DFT-r2SCAN run on Pd₂SnGe (space group P2₁/m, no. 11), 119Sn Mössbauer spectroscopy finished: isomer shift against CaSnO3 or SnO2 (Sn) = 1.96 mm/s, quadrupole splitting (Sn) = 0.72 mm/s, field gradient Vzz (Sn) = -8.43 ×10²¹ V/m², field gradient's asymmetry (Sn) = 0.45
DFT-r2SCAN run on K₃LiPb₂Sn₂ (space group Cmcm, no. 63), 119Sn Mössbauer spectroscopy finished: isomer shift against CaSnO3 or SnO2 (Sn) = 2.35 mm/s, quadrupole splitting (Sn) = -0.56 mm/s, field gradient Vzz (Sn) = 6.36 ×10²¹ V/m², field gradient's asymmetry (Sn) = 0.61
DFT-r2SCAN run on Ti4GaSnN2 (space group P-6m2), 119Sn Mössbauer spectrum finished: isomer shift against CaSnO3 or SnO2 (Sn) = 1.94 mm/s, quadrupole splitting (Sn) = 2.16 mm/s, field gradient Vzz (Sn) = -26.0 ×10²¹ V/m², field gradient's asymmetry (Sn) = 0.00
DFT-r2SCAN run on CaLaInSn (space group Pmmm), 119Sn Mössbauer spectrum finished: isomer shift against CaSnO3 or SnO2 (Sn) = 2.04 mm/s, quadrupole splitting (Sn) = 1.50 mm/s, field gradient Vzz (Sn) = -17.0 ×10²¹ V/m², field gradient's asymmetry (Sn) = 0.63
r2SCAN+rVV10 run on YAgSnCl₆ (space group P3̄1c, no. 163), 119Sn Mössbauer spectroscopy finished: isomer shift against CaSnO3 or SnO2 (Sn) = 4.37 mm/s, quadrupole splitting (Sn) = -0.04 mm/s, field gradient Vzz (Sn) = 0.45 ×10²¹ V/m², field gradient's asymmetry (Sn) = 0.00
DFT-r2SCAN run on Na₃In₃SnO₈ (space group R3̄m, no. 166), 119Sn Mössbauer spectroscopy finished: isomer shift against CaSnO3 or SnO2 (Sn) = 0.30 mm/s, quadrupole splitting (Sn) = -0.45 mm/s, field gradient Vzz (Sn) = 5.45 ×10²¹ V/m², field gradient's asymmetry (Sn) = 0.00
r2SCAN+rVV10 run on Li₂ThSnSe₄ (space group P2/m, no. 10), 119Sn Mössbauer spectroscopy finished: isomer shift against CaSnO3 or SnO2 (Sn) = 3.94 mm/s, quadrupole splitting (Sn) = -0.21 mm/s, field gradient Vzz (Sn) = 2.46 ×10²¹ V/m², field gradient's asymmetry (Sn) = 0.40
DFT-r2SCAN run on DyNiSn (space group P6̄2m, no. 189), 119Sn Mössbauer spectroscopy finished: isomer shift against CaSnO3 or SnO2 (Sn) = 1.66 mm/s, quadrupole splitting (Sn) = -0.74 mm/s, field gradient Vzz (Sn) = 8.67 ×10²¹ V/m², field gradient's asymmetry (Sn) = 0.44
r2SCAN+rVV10 run on Sr₂BiSnSe₅ (space group Cmc2₁, no. 36), 119Sn Mössbauer spectroscopy finished: isomer shift against CaSnO3 or SnO2 (Sn) = 2.48 mm/s, quadrupole splitting (Sn) = 1.00 mm/s, field gradient Vzz (Sn) = -10.6 ×10²¹ V/m², field gradient's asymmetry (Sn) = 0.94
DFT-r2SCAN run on Mn₅Sn(PO₄)₆ (space group P1, no. 1), 119Sn Mössbauer spectroscopy finished: isomer shift against CaSnO3 or SnO2 (Sn) = -0.23 mm/s, quadrupole splitting (Sn) = 0.21 mm/s, field gradient Vzz (Sn) = -2.22 ×10²¹ V/m², field gradient's asymmetry (Sn) = 0.88
DFT-r2SCAN run on Sc₄SnBiN₂ (space group P6̄m2, no. 187), 119Sn Mössbauer spectroscopy finished: isomer shift against CaSnO3 or SnO2 (Sn) = 2.14 mm/s, quadrupole splitting (Sn) = 2.83 mm/s, field gradient Vzz (Sn) = -34.1 ×10²¹ V/m², field gradient's asymmetry (Sn) = 0.00
DFT-r2SCAN run on CaSn (space group I4/mmm, no. 139), 119Sn Mössbauer spectroscopy finished: isomer shift against CaSnO3 or SnO2 (Sn) = 2.10 mm/s, quadrupole splitting (Sn) = 1.49 mm/s, field gradient Vzz (Sn) = -17.7 ×10²¹ V/m², field gradient's asymmetry (Sn) = 0.31